DFT results

rev-vdW-DF2 gives CH3NC(CH3)O* → CH3NC(CH2)O* + H* on Ru(10-11) a C–H distance in the transition state, breaking bond of 1.52 Å, an imaginary frequency of the transition state (magnitude, rigid slab) of 879 cm-1, a total net Bader charge of the adsorbed species in the TS geometry of -0.80 e and a zero-point energy contribution to the forward activation barrier of -0.15 eV. rev-vdW-DF2 gives *CH3CH2I → *CH2CH2I + *H on CH2CHCH2*-precovered Mo(110), 2.7 CH2CHCH2* nm⁻² (1.12 nm² of surface per periodic cell) (remark: the barrier may be too high, as the path starts above the reactants' lowest state; the saddle is mainly another motion than the bond's breaking; further bonds break past the saddle) a C–H distance in the transition state, breaking bond of 1.18 Å, an imaginary frequency of the transition state (magnitude, rigid slab) of 43 cm-1, a total net Bader charge of the adsorbed species in the TS geometry of -0.43 e and a zero-point energy contribution to the forward activation barrier of -0.07 eV. rev-vdW-DF2 predicts that CHCHCHCHCCHC* → CCHCHCHCCHC* + H* on Ir(111) has a C–H distance in the transition state, breaking bond of 1.43 Å, an imaginary frequency of the transition state (magnitude, rigid slab) of 723 cm-1, a total net Bader charge of the adsorbed species in the TS geometry of -0.80 e and a zero-point energy contribution to the forward activation barrier of -0.12 eV. rev-vdW-DF2 predicts that the reaction CH3C(O)CHCHCHC* → CH2C(O)CHCHCHC* + H* on Rh(211) has a C–H distance in the transition state, breaking bond of 1.49 Å, an imaginary frequency of the transition state (magnitude, rigid slab) of 843 cm-1, a total net Bader charge of the adsorbed species in the TS geometry of -0.79 e and a zero-point energy contribution to the forward activation barrier of -0.15 eV.